At the PBEsol level, monoclinic CaLa3Pt2Si2 (space group No. 6) shows a volume of 24.6 Å³ per atom.